optB88-vdW//rev-vdW-DF2 gives the reaction AlH(dmap)* → AlH* + dmap* on Al/Ni-terminated NiAl(110) (dmap: 1-dimethylamino-2-propoxide) (remark: the same calculation in rev-vdW-DF2 missed its lab check) an activation energy from the adsorbed reactant of 1.65 eV.
r2SCAN molecular dynamics predicts that the recoil ejection of Au from the surface of bare (111) face of Au (0.87 nm² cell at 0 K, one run after an energy transfer of 4.587 eV knocks the outermost Au outward along the normal, initially 9 Au–Au bonds to the surface) has an outward normal displacement of Au at t = 24.65 fs of 0.52 angstrom, an outward normal displacement of Au at t = 51.46 fs of 1.05 angstrom, an outward normal displacement of Au at t = 75.64 fs of 1.50 angstrom, an outward normal displacement of Au at t = 108.41 fs of 2.03 angstrom, an outward normal displacement of Au at t = 144.41 fs of 2.52 angstrom and an outward normal displacement of Au at t = 192.41 fs of 3.04 angstrom.
HISS predicts that C substituting for Si close to the interface between SiO2 and 4H-SiC(1-100) (4H-SiC region, 2.8 Å from interface no. 1, 4 C in the site's first coordination shell) (remark: one site in one model; shallow levels aren't counted) has an energetically favored charge state across the whole 4H-SiC bandgap of 0.00 e.
r2SCAN+rVV10 predicts that an anatase TiO2 supercell of 8 formula units with 1 Ti replaced by Gd and 1 H added interstitially (space group P1, fully optimized lattice, most stable atomic arrangement found, axes referred to ideal anatase with a ≤ b) (remark: not checked against measurements; includes local shifts around the defects) has a site-averaged Ti polar displacement δa of 0.021 angstrom, a site-averaged Ti polar displacement δb of 0.040 angstrom and a mean polar off-centring of titanium along the c axis of 0.045 angstrom.
DD-PBE0 on HSE06 geometries gives a vacancy of Sr in tetragonal SrTiO3 (I4/mcm) (charge -1, spin 1/2, about C1 symmetry) (remark: this charge is never the stable one; some of the distortion may be the host's own) a total oxygen spin population of 1.07 electrons, a total strontium spin population of -0.01 electrons and a total titanium spin population of -0.06 electrons.
r2SCAN + a Boltzmann size-effect model predicts that CaRh2Ge2 (I4/mmm, No. 139) ((111) single crystal, transport along [1-10], fully diffuse surface scattering (p = 0)) (remark: not checked against measurements; its bulk resistivity comes from a calculation that missed its lab check) has an electrical resistivity at T = 295 K for a square cross-section interconnect line with 5 nm width of 63.6 μΩ cm, an electrical resistivity at T = 295 K for a square cross-section interconnect line with 10 nm width of 40.1 μΩ cm and an electrical resistivity at T = 295 K for a square cross-section interconnect line with 20 nm width of 28.0 μΩ cm.
PBEsol ΔSCF on HSE06 geometries gives an O atom (bonded to 3 Al at 1.79 to 1.82 Å; 4.4 Å from the defect's centre; 0.8 Å into the amorphous Al2O3 from the interface) at an O vacancy (charge 0; 5.1 Å into the amorphous Al2O3 from the interface) in a stack of amorphous Al2O3 on amorphous InGaZnO4 (remark: atoms' shifts narrowly missed their lab check; one small model of the interface) a defect-induced shift in the O 1s binding energy of the same atom of -0.12 eV, a ΔEB^initial(O 1s) vs. the same atom without the defect of -0.10 eV and a final-state relaxation contribution to the O 1s BE shift vs. the same atom with no defect of -0.02 eV.
rev-vdW-DF2 gives Al(CH3)I2 adsorbed on Mo(110) (remark: this method missed its lab check; a bond is so stretched that an adsorbate may be little more than its pieces; a pose with a barely broken bond is lower; some starts fell apart, so it may be short-lived) a binding energy to the surface (negative if bound) of -4.16 eV and a formation energy ΔEf with respect to solid aluminum and gaseous CH4, HI and H2 of -5.46 eV.
r2SCAN+rVV10 predicts that the reaction AlCl3(NH3)* + 3 H* (on O) → Al vacancy holding 3 H + AlCl3(NH3)(g) at a top Al atom (originally bonded to 3 O) on bare α-Al2O3(0001) (1.37 nm² cell) (remark: not checked against measurements; a state may be metastable) has a desorption energy of the volatile etch product of 2.89 eV.
a collision-limit estimate on ωB97M-V//PBE0-D3(BJ) with Lindemann falloff gives the gas-phase reaction Ru(MeCp)2 → Ru(cyclo[C(CH2)CHCHCHCH])(MeCp) + H (remark: not checked against measurements) a lg(k_upper / s⁻¹) at 300 °C, 100 Pa of N2 of -18.5.
r2SCAN+rVV10 predicts that the etch step (*C)3Si(OH) + HF(g) + H2O(g) → (*C)3SiF + H2O(g) + H2O(g) (HF replacing OH, with H2O as the proton's relay) on 4H-SiC(0001), with one OH on each top Si atom (0.98 nm² cell) (remark: on the hexagonally stacked one of this polytype's two terraces) has a length of the newly formed Si–F bond in the product of 1.61 angstrom.
ωB97M-V//PBE0-D3(BJ) predicts that the gas-phase reaction Si(nPr)(OMe)3 + HF → SiF(OMe)3 + C3H8 (remark: not checked against measurements; the barrier from the reactants' complex may be much higher) has a ΔH‡ (298 K), one step, relative to separated reactants of 128.6 kJ/mol, a one-step free-energy barrier at T = 298 K and p = 1 bar, measured from the isolated reactants of 177 kJ/mol, a one-step free-energy barrier at T = 500 K and p = 1 bar, measured from the isolated reactants of 209 kJ/mol and a one-step free-energy barrier at T = 700 K and p = 1 bar, measured from the isolated reactants of 240 kJ/mol.
harmonic transition-state theory on optB88-vdW//rev-vdW-DF2 predicts that RhI2(ads) → RhI(ads) + I(ads) on RhAl(110) with mixed Al/Rh termination (remark: the same calculation in rev-vdW-DF2 missed its lab check on barriers) has a log10 k_fwd (s⁻¹) at 200 °C of 7.2, a log10 k_fwd (s⁻¹) at 300 °C of 8.1, a log10 k_fwd (s⁻¹) at 400 °C of 8.8 and a 300 °C reverse rate constant per site at unit coverages, log10(k/s⁻¹) of 10.1.
rev-vdW-DF2 predicts that Ru(CH2CHCHCH2)(PhEt) adsorbed on Ru(0001) (PhEt: ethylbenzene) has a ΔZPE_ads of -0.15 eV, a net QTAIM charge on the adsorbate of -0.37 e, an adsorption-induced work function change at a coverage of one adsorbate per 1.59 nm² of -1.17 eV and a maximum harmonic vibrational wavenumber of the adsorbate of 3087 1/cm.
r²SCAN gives N on O's site next to Nb on Zr's site in monoclinic ZrO2 (P21/c) (charge 0, at a 4-fold site of O, C1 symmetry, atom: the defect's N, with 1 Nb, 3 Zr and 4 O as neighbours) a highest local vibrational mode (LVM) frequency with only this atom allowed to move of 685 1/cm, a single-atom vibrational frequency along the axis of intermediate stiffness with all other atoms frozen of 525 1/cm and an Einstein wavenumber along the softest principal axis (all other atoms fixed) of 470 1/cm.
ωB97M-V//ωB97X-D3(BJ) predicts that the gas-phase dissociative electron attachment e⁻ + Mo(MeCp)(CO)(NO) → Mo(MeCp)(CO)⁻ + NO (remark: not checked against measurements; a ground state's spin is unsure) has a 0 K thermochemical limit for the reaction of 2.38 eV.
r2SCAN+rVV10 with HSE06 band edges predicts that a Ta dopant on an In site (Ta_In) in zinc-blende InSb (F-43m, No. 216) (at the chemical-potential limit giving the lowest formation energy, Δμ(Ta) = -0.26 eV, Δμ(In) = -0.23 eV (elemental references)) (remark: an unsure finite-size correction; not checked against measurements) has a formation energy E_f of the defect with charge +2 for a Fermi level at the top of the valence band of 2.39 eV, a formation energy E_f of the defect with charge +1 for a Fermi level at the top of the valence band of 2.42 eV, a formation energy E_f of the defect with charge 0 for a Fermi level at the top of the valence band of 2.63 eV, a formation energy E_f of the defect with charge -1 for a Fermi level at the top of the valence band of 3.67 eV and a midgap formation energy of 2.60 eV.
HSE06 predicts that interstitial H near the interface of HfO2/SiO2 on Si(110) (1.7 Å into the amorphous HfO2 from interface 3, the second interface of SiO2 with HfO2, bonded to 1 O at charge +1, bonded to 2 Hf at charge -1, Fermi level at the VBM of Si, against H2 molecules) (remark: one site in one model; not checked against measurements) has an E_form(q = +1) of -1.16 eV, an E_form(q = 0) of 2.42 eV and an E_form(q = -1) of 1.76 eV.
ωB97X-D3(BJ) predicts that the gas-phase protolysis MoH2Cp2 + CH3OH → MoH2(CH3O)Cp + CpH has an entropy of activation at 298 K and 1 bar (singlet pathway, from separated reactants) of -166.2 J/(mol K) and a change in zero-point energy on going from the free reactants to the singlet transition state of -6.8 kJ/mol.
HSE06-D3(BJ)//r2SCAN+rVV10 gives the etch step (*O)3Si(CF3) + H2O(g) → (*O)2Si(CF3)(OH) + *OH (H2O breaking the Si-O back bond) on α-cristobalite SiO2(101) with 4.9 single silanols per nm² (1.63 nm² cell) a calculated gap between the highest occupied and lowest unoccupied levels of the thin slab before reaction, including surface states of 7.87 eV, a highest occupied level of the slab relative to the vacuum level before reaction of -9.34 eV, a slab conduction band minimum (CBM) including surface states, relative to vacuum, before reaction of -1.47 eV, a calculated energy gap Eg of the thin slab with its surface states at the transition state of 7.30 eV and a calculated band gap of the thin slab with adsorbed products, including surface states of 7.59 eV.
HSE06 gives O vacancy with added H near the amorphous HfO2/amorphous InGa3Zn2O8 interface (in the amorphous HfO2, 5.8 Å away from interface 1) (remark: one site in one model; the passivant doesn't stay bonded at the defect) a total spin magnetisation in charge state +3 of 0.00 μB, a distance from the H atom to its nearest bonded neighbor, O, in the +3 charge state of 0.966 angstrom and a Q(H) from IAO analysis, charge state +3 of 0.39 e.
HSE06 on r2SCAN geometries predicts that an In atom (bonded to 5 O; to 6 O without the defect; 2.56 Å from the defect) at an O vacancy (charge 0; the missing O was bonded to 4 In; nearest metals In at 1.9 Å, In at 2.2 Å, In at 2.6 Å, In at 2.7 Å and Zn at 3.2 Å) in amorphous In-Ga-Zn oxide (In:Ga:Zn = 2:1:1) (remark: such values missed their lab check, which had only other elements; a learned potential made the glass) has an indium-115 quadrupolar coupling C_Q of -92 MHz.
transition-state theory with Eckart tunneling on PBE0-D3(BJ)//ωB97X-D3(BJ) gives the gas-phase oxidative addition Ir(acac)(cod) + H2 → IrH2(acac)(cod) (acac: acetylacetonate, cod: 1,5-cyclooctadiene) (remark: the same calculation in ωB97M-V missed its lab check on rates; may be far slower at low pressure) a log10 k at 100 °C (high-pressure limit, k in cm³ molecule⁻¹ s⁻¹) of -19.1, a log10 k at 200 °C (high-pressure limit, k in cm³ molecule⁻¹ s⁻¹) of -17.6, a log10 k at 300 °C (high-pressure limit, k in cm³ molecule⁻¹ s⁻¹) of -16.7 and a log10 k at 400 °C (high-pressure limit, k in cm³ molecule⁻¹ s⁻¹) of -16.0.
RPBE gives off-center N on Si's site in HfSi (Pnma) (remark: not checked against measurements) a defect formation energy relative to the lowest-energy N site at the Hf-rich limit where a native defect becomes spontaneous of 0.00 eV, a defect formation energy relative to the lowest-energy N site at the Si-rich limit where a native defect becomes spontaneous of 1.20 eV and an E_f − E_f,min for N sites at mid-range chemical potentials of 0.00 eV.
HSE06 gives the Si vacancy neighboring a F dopant on an O site (V_Si–F_O) in sinoite (Si2N2O) (charge -2, spin 1/2, about C1 symmetry, nucleus: Si with 1 O at 1.63 Å and 3 N at 1.68 to 1.76 Å, 1.68 Å from the atom with the most spin, mean of 2 alike) (remark: the isotropic part lacks core polarization) a ²⁹Si HFC Axx (principal value of smallest magnitude) of 26.9 MHz, a ²⁹Si A-tensor principal component of second-largest magnitude of 33.9 MHz and a ²⁹Si principal hyperfine coupling constant of largest magnitude of 34.8 MHz.
scalar-relativistic r2SCAN predicts that a free pair of neutral xenon and cesium atoms (lowest-lying state found, rV(r)/(Z_1Z_2) in atomic units) (remark: not checked against measurements) has a screening function of the repulsive pair potential at 2.4 Å of 0.000300, a screening function of the repulsive pair potential at 2.6 Å of 0.000180, a screening function of the repulsive pair potential at 2.8 Å of 0.000106, a screening function of the repulsive pair potential at 3 Å of 6.16e-05, a screening function of the repulsive pair potential at 3.25 Å of 3.04e-05 and a screening function of the repulsive pair potential at 3.5 Å of 1.48e-05.
PBEsol gives Pbcn-phase Hf0.5Zr0.5O2 with Sc substituting 6.25% of the cations, compensated by O vacancies at 1.56% of O sites (epitaxial constraint: polar phase (001), biaxial strain -3%, orientation of lowest energy for this phase, 1 SQS, Hf15Zr15Sc2O63) (remark: not checked against measurements) an energy relative to the polar o-phase (Pca2_1) film of 42.3 meV per formula unit.
scalar-relativistic LDA gives a free pair of neutral zinc atoms (lowest-lying state found, measured from the free-atom dissociation limit) (remark: not checked against measurements) an interaction energy ΔE_int at 1.2 Å of 38.71 eV, an interaction energy ΔE_int at 1.3 Å of 24.77 eV, an interaction energy ΔE_int at 1.4 Å of 15.93 eV, an interaction energy ΔE_int at 1.5 Å of 10.31 eV, an interaction energy ΔE_int at 1.6 Å of 6.666 eV and an interaction energy ΔE_int at 1.8 Å of 2.717 eV.
r²SCAN gives WC (P-6m2, No. 187) (WC prototype, fully relaxed shear in the (10-10)[-12-10] slip system) (remark: not checked against measurements) an engineering shear strain γm corresponding to the stress maximum of 28 %.
HSE06 ΔSCF on r2SCAN+rVV10 geometries predicts that an O atom (in HMoO3; bonded to H and Mo; accepting an H bond from O, donating an H bond to O) of the adsorbed product of the step O-MoO2Cl* + H2O → O-MoO2(OH)* + HCl (earlier: MoO2Cl2 binds at O-H and loses Cl as HCl) on amorphous InGaZnO4 with 6.9 OH groups/nm² (adsorbate coverage of 0.86 per nm²) (remark: its lab check passed, but had no case like this; one small patch, and a learned potential made the glass; the surface is metastable, as it has a lower form; the product may have lower forms) has a BE(O 1s) relative to E_vac of the surface prior to adsorption (single-line experimental calibration) of 536.54 eV and an O 1s relative binding energy (substrate line set to zero) of 2.01 eV.
PBE0-D3(BJ)//ωB97X-D3(BJ) predicts that the gas-phase dissociative ionization e⁻ + Nb(O)Me → NbMe⁺ + O + 2 e⁻ (remark: not checked against measurements) has a 0 K thermochemical limit for the reaction of 14.11 eV.
r2SCAN with HSE06 band edges gives an Er dopant on a Si site (Er_Si) in ordered Ge0.25Si0.75 (P-4m2, No. 115) (ordered alloy, 2g site coordinated by 2 Si and 2 Ge, mean distance 2.38 Å) (remark: a charge may not be stable; unreliable, as a larger cell changes the relaxation energy greatly; this method missed its lab check on levels) a Franck–Condon shift for electron capture at charge 0 of 0.55 eV and an average phonon energy for electron capture in charge state 0 of 16 meV.